Calculated properties

aqueous conversion of [Mg(HO2)(H2O)5]⁺ (octahedral, singlet, ligand bound by 1 O, protonated at O) to [Mg(HO2)(H2O)4]⁺ (trigonal bipyramidal, singlet, ligand bound by 1 O, protonated at O), balanced by liquid water; ligand, in any protonation state: peroxide; LC-ωPBE-D3(BJ)/SMD//B3LYP-D4 with no outer waters (remark: not checked against measurements); ΔG⦵ at 25 °C: 4.4 kJ/mol
aqueous conversion of [WO2(C3H2O4)(OH)(H2O)]⁻ (distorted octahedral, singlet, ligand bound by 2 carboxyl O) to [WO2(C3H3O4)(OH)2(H2O)]⁻ (octahedral, singlet, ligand bound by 1 carboxyl O, protonated at carboxyl O), balanced by liquid water; ligand, in any protonation state: malonate; PBE0-D3(BJ)/SMD//B3LYP-D4 with no outer waters (remark: not checked against measurements); ΔG⦵ at 25 °C: 10.5 kJ/mol
the aqueous conversion of [ZrF4(H2O)4] (dodecahedral, singlet) to [ZrF4(H2O)3] (capped octahedral, singlet), balanced by liquid water; ωB97M-V/SMD//B3LYP-D4 with no outer waters (remark: not checked against measurements); ΔG⦵ at 25 °C: 0.6 kJ/mol
aqueous conversion of [Hg(C6H5N3)(OH)(H2O)2]⁺ (distorted seesaw, singlet, ligand bound by 1 ring N, protonated at ring N) to [Hg(C6H5N3)(OH)(H2O)]⁺ (T-shaped, singlet, ligand bound by 1 ring N, protonated at ring N), balanced by liquid water; ligand, in any protonation state: benzotriazole; LC-ωPBE-D3(BJ)/SMD//B3LYP-D4 with no outer waters (remark: not checked against measurements); ΔG⦵ at 25 °C: -6.8 kJ/mol
the aqueous conversion of [Bi(H2O)8]³⁺ (square antiprismatic, singlet) to [Bi(H2O)7]³⁺ (capped trigonal prismatic, singlet), balanced by liquid water; r2SCAN-D4/SMD//B3LYP-D4 with no outer waters (remark: not checked against measurements); ΔG⦵ at 25 °C: 18.5 kJ/mol
aqueous conversion of [Ce(HO2)3(H2O)3] (roughly tricapped trigonal prismatic, doublet, ligand bound by 3 O and 3 OH, protonated at coordinated O ×3) to [Ce(HO2)3(H2O)2] (dodecahedral, doublet, ligand bound by 3 O and 3 OH, protonated at coordinated O ×3), balanced by liquid water; ligand, in any protonation state: peroxide; ωB97M-V/SMD//B3LYP-D4 with no outer waters (remark: not checked against measurements); ΔG⦵ at 25 °C: -0.4 kJ/mol
aqueous conversion of [Si(C6H4NO2)(OH)4]⁻ (octahedral, singlet, ligand bound by 1 carboxyl O and 1 ring N) to [SiO(C6H4NO2)(OH)2]⁻ (tetrahedral, singlet, ligand bound by 1 carboxyl O), balanced by liquid water; ligand, in any protonation state: picolinate; PBE0-D3(BJ)/SMD//B3LYP-D4 with no outer waters (remark: not checked against measurements); ΔG⦵ at 25 °C: 2.7 kJ/mol
aqueous conversion of [La(C2H4NO2)(H2O)8]²⁺ (tricapped trigonal prismatic, singlet, ligand bound by 1 carboxyl O) to [La(C2H4NO2)(H2O)7]²⁺ (dodecahedral, singlet, ligand bound by 1 carboxyl O), balanced by liquid water; ligand, in any protonation state: glycinate; ωB97M-V/SMD//B3LYP-D4 with 12 explicit outer waters and a learned potential's vibrations (remark: not checked against measurements; unsure by about 10 kJ/mol); ΔG⦵ at 25 °C: 4.0 kJ/mol
aqueous conversion of [Pb(HO2)(H2O2)(OH)] (distorted trigonal pyramidal, singlet, ligand bound by 1 O and 1 OH, protonated at O ×2 and coordinated O) to [Pb(HO2)2(H2O)] (trigonal pyramidal, singlet, ligand bound by 2 O, protonated at O ×2), balanced by liquid water; ligand, in any protonation state: peroxide; ωB97M-V/SMD//B3LYP-D4 with no outer waters (remark: not checked against measurements); ΔG⦵ at 25 °C: -0.9 kJ/mol
aqueous conversion of [Zr(NH3)(OH)2(H2O)5]²⁺ (dodecahedral, singlet) to [Zr(NH3)(OH)2(H2O)3]²⁺ (octahedral, singlet), balanced by liquid water; LC-ωPBE-D3(BJ)/SMD//B3LYP-D4 with no outer waters (remark: not checked against measurements); ΔG⦵ at 25 °C: -28.4 kJ/mol
aqueous conversion of [CuBr(H2O)4]⁺ (square pyramidal, doublet) to [CuBr(H2O)3]⁺ (square planar, doublet), balanced by liquid water; ωB97M-V/SMD//B3LYP-D4 with no outer waters (remark: not checked against measurements); ΔG⦵ at 25 °C: 16.3 kJ/mol
aqueous conversion of [Zn(C2H6O2)(H2O)4]²⁺ (octahedral, singlet, ligand bound by 2 alcohol OH, protonated at coordinated alcohol O ×2) to [Zn(C2H6O2)(H2O)5]²⁺ (octahedral, singlet, ligand bound by 1 alcohol OH, protonated at alcohol O and coordinated alcohol O), balanced by liquid water; ligand, in any protonation state: ethylene glycol; PBE0-D3(BJ)/SMD//B3LYP-D4 with no outer waters (remark: not checked against measurements); ΔG⦵ at 25 °C: 12.4 kJ/mol
aqueous conversion of [Ru(C2H3O2)2(H2O)4]⁺ (octahedral, doublet, ligand bound by 2 carboxyl O) to [Ru(C2H3O2)2(H2O)3]⁺ (octahedral, doublet, ligand bound by 3 carboxyl O), balanced by liquid water; ligand, in any protonation state: acetate; LC-ωPBE-D3(BJ)/SMD//B3LYP-D4 with no outer waters (remark: not checked against measurements); ΔG⦵ at 25 °C: 10.3 kJ/mol
the aqueous conversion of [CdF2(H2O)4] (distorted octahedral, singlet) to [CdF2(H2O)3] (trigonal bipyramidal, singlet), balanced by liquid water; LC-ωPBE-D3(BJ)/SMD//B3LYP-D4 with no outer waters (remark: not checked against measurements); ΔG⦵ at 25 °C: -7.9 kJ/mol
the aqueous conversion of [Ni(SO4)2(H2O)4]²⁻ (octahedral, triplet, ligand bound by 2 sulfuryl O) to [Ni(SO4)2(H2O)3]²⁻ (octahedral, triplet, ligand bound by 3 sulfuryl O), balanced by liquid water; ligand, in any protonation state: sulfate; ωB97M-V/SMD//B3LYP-D4 with no outer waters (remark: not checked against measurements); ΔG⦵ at 25 °C: 7.6 kJ/mol
the aqueous conversion of [Y(OH)4(H2O)2]⁻ (distorted octahedral, singlet) to [Y(OH)4(H2O)]⁻ (trigonal bipyramidal, singlet), balanced by liquid water; PBE0-D3(BJ)/SMD//B3LYP-D4 with no outer waters (remark: not checked against measurements); ΔG⦵ at 25 °C: -10.8 kJ/mol
aqueous conversion of [Pb(NH3)4(H2O)]²⁺ (roughly square pyramidal, singlet) to [Pb(NH3)4]²⁺ (seesaw, singlet), balanced by liquid water; ωB97M-V/SMD//B3LYP-D4 with no outer waters (remark: not checked against measurements); ΔG⦵ at 25 °C: -6.4 kJ/mol
aqueous conversion of [Ga(H2P2O7)(H2O)4]⁺ (octahedral, singlet, ligand bound by 2 phosphoryl O, protonated at phosphoryl O ×2) to [Ga(H2P2O7)(H2O)5]⁺ (octahedral, singlet, ligand bound by 1 phosphoryl O, protonated at phosphoryl O ×2), balanced by liquid water; ligand, in any protonation state: pyrophosphate; ωB97M-V/SMD//B3LYP-D4 with 12 explicit outer waters and a learned potential's vibrations (remark: not checked against measurements; unsure by about 10 kJ/mol); ΔG⦵ at 25 °C: 15.0 kJ/mol
aqueous conversion of [Ba(OH)(H2O)7]⁺ (distorted dodecahedral, singlet) to [Ba(OH)(H2O)5]⁺ (octahedral, singlet), balanced by liquid water; LC-ωPBE-D3(BJ)/SMD//B3LYP-D4 with no outer waters (remark: not checked against measurements); ΔG⦵ at 25 °C: -0.1 kJ/mol
aqueous conversion of [MoCl3(OH)2(H2O)]⁻ (octahedral, triplet) to [MoOCl3(H2O)]⁻ (square pyramidal, singlet), balanced by liquid water; LC-ωPBE-D3(BJ)/SMD//B3LYP-D4 with no outer waters (remark: not checked against measurements); ΔG⦵ at 25 °C: 24.4 kJ/mol
aqueous conversion of [Ga(C6H4NO2)(H2O)4]²⁺ (octahedral, singlet, ligand bound by 1 carboxyl O and 1 ring N) to [Ga(C6H5NO2)(OH)(H2O)4]²⁺ (octahedral, singlet, ligand bound by 1 carboxyl O, protonated at ring N), balanced by liquid water; ligand, in any protonation state: picolinate; LC-ωPBE-D3(BJ)/SMD//B3LYP-D4 with no outer waters (remark: not checked against measurements); ΔG⦵ at 25 °C: 29.0 kJ/mol
aqueous conversion of [Ru(C6H5O3)(H2O)4]²⁺ (octahedral, doublet, ligand bound by 1 carbonyl O and 1 phenolic O) to [Ru(C6H6O3)(OH)(H2O)4]²⁺ (octahedral, doublet, ligand bound by 1 phenolic O, protonated at carbonyl O), balanced by liquid water; ligand, in any protonation state: maltolate; ωB97M-V/SMD//B3LYP-D4 with no outer waters (remark: not checked against measurements); ΔG⦵ at 25 °C: 31.9 kJ/mol
aqueous conversion of [CoF3(H2O)2]⁻ (trigonal bipyramidal, quartet) to [CoF3(H2O)3]⁻ (octahedral, quartet), balanced by liquid water; r2SCAN-D4/SMD//B3LYP-D4 with no outer waters (remark: not checked against measurements); ΔG⦵ at 25 °C: 15.6 kJ/mol
aqueous conversion of [NiF4(H2O)2]²⁻ (distorted octahedral, triplet) to [NiF4]²⁻ (tetrahedral, triplet), balanced by liquid water; ωB97M-V/SMD//B3LYP-D4 with no outer waters (remark: not checked against measurements; a species may have a lower form); ΔG⦵ at 25 °C: 7.8 kJ/mol
aqueous conversion of [Zr(H2NSO3)(OH)3(H2O)3] (capped octahedral, singlet, ligand bound by 1 sulfuryl O) to [Zr(H2NSO3)(OH)3(H2O)2] (octahedral, singlet, ligand bound by 1 sulfuryl O), balanced by liquid water; ligand, in any protonation state: sulfamate; PBE0-D3(BJ)/SMD//B3LYP-D4 with no outer waters (remark: not checked against measurements); ΔG⦵ at 25 °C: -21.2 kJ/mol
aqueous conversion of [Co(NH3)3(OH)]⁺ (tetrahedral, quartet) to [Co(NH3)3(OH)(H2O)]⁺ (square pyramidal, doublet), balanced by liquid water; r2SCAN-D4/SMD//B3LYP-D4 with no outer waters (remark: not checked against measurements); ΔG⦵ at 25 °C: 42.7 kJ/mol
the aqueous conversion of [MoO(O2)2(OH)]⁻ (roughly pentagonal pyramidal, singlet, ligand bound by 4 O) to [MoO(O2)2(OH)(H2O)]⁻ (pentagonal bipyramidal, singlet, ligand bound by 4 O), balanced by liquid water; ligand, in any protonation state: peroxide; PBE0-D3(BJ)/SMD//B3LYP-D4 with no outer waters (remark: not checked against measurements); ΔG⦵ at 25 °C: 12.0 kJ/mol
aqueous conversion of [Ge(C6H4O2)(OH)2(H2O)] (trigonal bipyramidal, singlet, ligand bound by 2 phenolic O) to [Ge(C6H5O2)(OH)3] (tetrahedral, singlet, ligand bound by 1 phenolic O, protonated at phenolic O), balanced by liquid water; ligand, in any protonation state: catecholate; r2SCAN-D4/SMD//B3LYP-D4 with no outer waters (remark: not checked against measurements); ΔG⦵ at 25 °C: 12.2 kJ/mol
the aqueous conversion of [In(C2H4N4)(OH)(H2O)4]²⁺ (octahedral, singlet, ligand bound by 1 ring N, protonated at ring N) to [In(C2H4N4)(OH)(H2O)5]²⁺ (pentagonal bipyramidal, singlet, ligand bound by 1 ring N, protonated at ring N), balanced by liquid water; ligand, in any protonation state: 3-amino-1,2,4-triazole; PBE0-D3(BJ)/SMD//B3LYP-D4 with no outer waters (remark: not checked against measurements); ΔG⦵ at 25 °C: 31.5 kJ/mol
aqueous conversion of [Cd(NO3)2(H2O)4] (pentagonal bipyramidal, singlet, ligand bound by 3 O) to [Cd(NO3)2(H2O)3] (pentagonal bipyramidal, singlet, ligand bound by 4 O), balanced by liquid water; ligand, in any protonation state: nitrate; ωB97M-V/SMD//B3LYP-D4 with no outer waters (remark: not checked against measurements); ΔG⦵ at 25 °C: -4.2 kJ/mol
the aqueous conversion of [Mn(C3H4N2)(H2O)5]²⁺ (octahedral, sextet, ligand bound by 1 ring N, protonated at ring N) to [Mn(C3H4N2)(H2O)6]²⁺ (pentagonal bipyramidal, sextet, ligand bound by 1 ring N, protonated at ring N), balanced by liquid water; ligand, in any protonation state: pyrazole; LC-ωPBE-D3(BJ)/SMD//B3LYP-D4 with no outer waters (remark: not checked against measurements); ΔG⦵ at 25 °C: 30.8 kJ/mol
aqueous conversion of [TiOCl2(OH)(H2O)2]⁻ (octahedral, singlet) to [TiOCl2(OH)]⁻ (tetrahedral, singlet), balanced by liquid water; ωB97M-V/SMD//B3LYP-D4 with 12 explicit outer waters and a learned potential's vibrations (remark: not checked against measurements; unsure by about 10 kJ/mol); ΔG⦵ at 25 °C: 24.0 kJ/mol